Calculated properties

Ni(CH$_2$CHCH)* → Ni* + CH$_2$CHCH* step on a NiAl(110) surface terminated by both Al and Ni and precovered with 6.4 Al(CH$_3$) per nm², supercell area of 0.94 nm²
functional: RPBE//rev-vdW-DF2
remark: the layer rearranges into a higher form than its reference, and a lower one may exist; an adsorbed state may be short-lived
activation barrier from the adsorbed reactant: 0.50 eV
reverse activation barrier from the separately adsorbed products: 0.42 eV

clean RuO$_2$(110), reaction Ti(NMe2)4 → Ti(NMe2)3* + NMe2* (dissociative adsorption), 1.18 nm² supercell
functional: r²SCAN+rVV10
remark: this method missed its lab check on barriers; no saddle was found; r2SCAN+rVV10's magnetism here may be an artefact; the barrier from the intact adsorbed state is unknown
activation barrier (from the start of the path): 0.00 eV

V$_2$AlC (P6$_3$/mmc, hexagonal), added Cd atom, kick-out configuration on an Al site
functional: DFT (r2SCAN)
magnetic moment of Cd: 0 μB
relaxation volume: 21.0 Å³
shortest Cd-V distance: 2.75 Å
shortest Cd-Al distance: 2.87 Å

P on Se's site in free-standing monolayer WSe2 (2H) under 4% biaxial tension
functional: r²SCAN+rVV10
remark: a lower bound, as the guest's own compounds aren't counted; not checked against measurements
formation energy when neutral (W-rich, with P from black P): 0.62 eV
formation energy when neutral (Se-rich, with P from black P): 1.36 eV

SiO$_2$ on 4H-SiC(0001) and (000-1), C atom (bonded to 1 N at 1.47 Å and 3 Si at 1.87 to 1.90 Å; bonded to the added N; 0.7 Å into the 4H-SiC from the interface at the C face (000-1) of 4H-SiC) at a C dangling bond (backed by three Si) with added NH2 (charge 0; 0.6 Å into the amorphous SiO2 from the interface at the C face (000-1) of 4H-SiC) in a stack
functional: PBEsol ΔSCF on HSE06 geometries
remark: atoms' shifts narrowly missed their lab check; one small model of the interface
core-level C 1s binding-energy shift (relative to the mean line inside the 4H-SiC without the defect): 0.95 eV
initial-state part of the C 1s shift (relative to the mean line inside the 4H-SiC without the defect): 0.66 eV
final-state (screening) part of the C 1s shift (relative to the mean line inside the 4H-SiC without the defect): 0.29 eV

amorphous Ga-Zn oxide (Ga:Zn = 1:1), Zn atom (bonded to 4 O; 2.59 Å from the defect) at an O vacancy holding two H (charge +2; as one H on metal and a hydroxyl; the missing O was bonded to 2 Ga and 1 Zn; nearest metals Ga at 1.8 Å, Zn at 2.2 Å, Ga at 2.9 Å, Zn at 3.1 Å and Ga at 3.2 Å)
functional: LAK on r²SCAN geometries
remark: such values missed their lab check; a learned potential made the glass
quadrupole coupling C_Q of ⁶⁷Zn: -18.0 MHz

amorphous phase of In-Ga-Zn-O with 5:1:6 cation stoichiometry, O atom (of a hydroxyl; neighbours In at 2.24 Å (which has 6 O), In at 2.25 Å (5 O), Zn at 2.27 Å (5 O); H at 0.970 Å; 0.97 Å from the defect) at interstitial H (charge +1; as a hydroxyl; nearest metals In at 2.6 Å, In at 2.6 Å, Zn at 2.7 Å, Zn at 2.7 Å and In at 3.0 Å), broadening = 1 eV, energy calibrated to expt. ZnO peak
functional: r²SCAN with half a core hole
remark: not checked against measurements; a learned potential made the glass
peak cross-section of the O K-edge absorption (1st of 3 peaks): 0.93 Mb
peak cross-section of the O K-edge absorption (2nd of 3 peaks): 1.44 Mb
peak cross-section of the O K-edge absorption (3rd of 3 peaks): 0.71 Mb

β-ZrF$_4$(100) plus one ZrF$_4$ formula unit, reaction Zr* + 4 F* + 3 HCOOH(g) → ZrF(HCOO)3(g) + 3 HF(g) at the added Zr atom (originally bonded to 6 F), 1.54 nm² supercell
functional: rev-vdW-DF2//r²SCAN+rVV10
remark: r2SCAN+rVV10 missed its lab check on which materials etch
overall reaction energy per atom removed: 2.06 eV

amorphous Ni$_{50}$Ta$_{50}$ with one Ni atom replaced by V, arithmetic mean over sites
functional: RPBE on r²SCAN geometries
remark: not checked against measurements; a learned potential made the glass; only 2 sites gave a value; sites were chosen for an easy hop of the host's atom
binding energy to a neighbouring Ni vacancy (positive if they attract): 0.04 eV

gaseous Cd(OH)2, name: dihydroxocadmium
functional: binary-encounter-Bethe (BEB) theory on G0W0 levels//ωB97X-D3(BJ)
remark: not checked against measurements
electron energy at the peak of the ionization cross section: 94 eV

one Re atom on a free-standing octahedral (1T) PtS$_2$ monolayer missing one S atom from its upper face
functional: HSE06+rVV10 on r²SCAN+rVV10 geometries
remark: the same calculation in r2SCAN+rVV10 missed its lab check; a lower state that displaces an atom of the sheet isn't counted; a site away from the opening is lower
binding energy (at its deepest site, against the free atom, positive if bound): 5.01 eV

bare TiN(100) modified by O replacing N (2.8 per square nanometre), recoil ejection of Ti from the surface, one trajectory following a 8.224 eV push of Ti directly away from the surface along its normal, 3 Ti-N and 2 Ti-O bonds holding it, 0.22 Å beneath the uppermost atom, 0.71 nm² cell at 0 K
functional: r²SCAN molecular dynamics
force pulling the Ti back (at 108.16 fs): 0.41 eV/Å
force pulling the Ti back (at 136.23 fs): 0.30 eV/Å
force pulling the Ti back (at 167.1 fs): 0.07 eV/Å

gas-phase reaction IrCl3 + H2 → IrHCl2 + HCl
functional: CCSD(T)//PBE0-D3(BJ)
remark: not checked against measurements; the program warned about an electronic state
reaction enthalpy at 298 K: -34.6 kJ/mol

SiH(GeH$_3$)(OH)-GeH$_3$ (SiGe cluster model), second intermediate of Si-Ge bond oxidation by H$_2$SO$_5$ in aqueous solution, 3 further explicit waters, etchant at 1 mol/L, its parts already together, multistep oxidation; at this point: adduct
functional: B3LYP-D4/C-PCM
Si-Ge distance (bond to the leaving group): 2.395 Å

Ni2Al3 (P-3m1), Ir migration by the vacancy mechanism, on Ni's site, paired with a vacancy of Ni, rich limits set by the pure elements or spontaneous vacancies, ignoring other compounds
functional: PBEsol on r²SCAN geometries
remark: the same calculation in r2SCAN missed its lab check; diffusion in real samples may be far faster
activation energy of diffusion with equilibrium vacancies (Ni-rich): 5.02 eV
activation energy of diffusion with equilibrium vacancies (Al-rich): 3.46 eV

aqueous [Cr(SO4)(OH)(H2O)4], octahedral, quartet, ligand bound by 1 sulfuryl O; ligand, in any protonation state: sulfate
functional: ωB97M-V/SMD//B3LYP-D4 with 12 explicit outer waters
total intrinsic atomic orbital charge on the outer waters: 0.13 e

amorphous InGaO_x (In/Ga = 1/2), O atom (neighbours Ga at 1.84 Å (which has 4 O), Ga at 1.90 Å (4 O), In at 2.11 Å (5 O); 2.45 Å from the defect) at an O vacancy (charge +2; the missing O was bonded to 2 In and 2 Ga; nearest metals Ga at 2.3 Å, In at 2.4 Å, Ga at 2.4 Å, In at 2.4 Å and Ga at 3.3 Å)
functional: DFT (r2SCAN)
remark: such values missed their lab check; a learned potential made the glass
quadrupole coupling C_Q of ¹⁷O: 5.25 MHz
field-gradient asymmetry η: 0.76

elementary step Ni(cyclo[CCHCHCHCH])(CH$_2$CHCH$_2$)(ads) → Ni(CH$_2$CHCH$_2$)(ads) + cyclo[CCHCHCHCH](ads) on the Ni(111) surface
functional: harmonic transition-state theory on RPBE//rev-vdW-DF2
remark: an adsorbate's ring lies on the surface, and has nearly left its metal; no saddle, and the path may rise further
log10 of the forward rate constant in s⁻¹ (200 °C): 6.1
log10 of the forward rate constant in s⁻¹ (300 °C): 7.3
log10 of the forward rate constant in s⁻¹ (400 °C): 8.2

surface step Rh(acac)3* → Rh(acac)2* + acac* on a slab of Rh(211) carrying 5.6 preadsorbed NH per nm², 1.78 nm² cell, acac: acetylacetonate
functional: harmonic transition-state theory on r²SCAN+rVV10//rev-vdW-DF2
remark: the same calculation in rev-vdW-DF2 missed its lab check on clean surfaces' barriers; DFT didn't follow the whole path; the slab's lower magnetic state isn't used; may be too fast, as any rise to the separated fragments isn't counted
log10 of the forward rate constant in s⁻¹ (200 °C): -0.2
log10 of the forward rate constant in s⁻¹ (300 °C): 1.8
log10 of the forward rate constant in s⁻¹ (400 °C): 3.3

amorphous TiSi2O6, reaction Si-O + H2O → Si-OH + H-O of one molecule with one Si-O bond, at one 1.61 Å bond picked as typical, with the attacked Si bonded to 4 O, and the leaving O to 2 Si at an angle of 134° to the bond
functional: PBE0-D3(BJ) on r²SCAN+rVV10 geometries
remark: barely checked against measurements; a learned potential made the glass; other bonds change too; probably about 0.2 eV too low, to judge by coupled cluster on molecules; the search is unsure in glasses with a metal; the attacked bond doesn't fully break; counted from a lower form of the glass
transition-state energy (relative to the free gas and the empty glass): 1.38 eV

single-layer PtSe$_2$ stacked on polar single-layer CuBiP$_2$S$_6$, supercell √3×√3 over 1×1, rotated 30°, polar layer adapted to fit, change from the polar dipole pointing away from PtSe$_2$ to pointing toward PtSe$_2$
functional: HSE06-D3(BJ) on r²SCAN+rVV10 geometries
remark: not checked against measurements; probably too large, from the D3 term
change in energy: -4.49 meV/Å²

α-Al$_2$O$_3$ (R$\bar{3}$c, rhombohedral), interstitial silicon (Si$_\text{i}$), q = +4
functional: PBEsol (partly with r²SCAN force constants) + T-matrix
remark: not checked against measurements; the defect's scattering is probably a little low; a charged defect's resonance can depend on the cell's size
lowest resonant phonon-scattering frequency (sharp or broad, from the scattering phase shifts): 6.0 THz

wurtzite ZnS with Mg on 25% of the cation sites, stress-free, one quasi-random Zn36Mg12S48 cell
functional: r²SCAN+rVV10
remark: not checked against measurements
static permittivity perpendicular to c (at fixed strain): 7.68
static permittivity along c (at fixed strain): 8.15
optical permittivity perpendicular to c: 4.94
optical permittivity along c: 5.04

Ge(100)-(2×1) with two H atoms per dimer, one at each end, Zr atom (in C6H18N3Zr; bonded to 3 N, and to Ge of the surface) of the adsorbed product of the step Ge-H* + Zr(NMe2)4 → Ge-Zr(NMe2)3* + HNMe2, adsorbed at an areal density of 0.78/nm²
functional: PBEsol ΔSCF on r²SCAN+rVV10 geometries
remark: not checked against measurements; the product may have lower forms; less sure for a transition metal in a compound
core-level Zr 3d5/2 binding-energy shift (relative to Zr bonded to 4 N in gaseous Zr(NMe2)4): -0.12 eV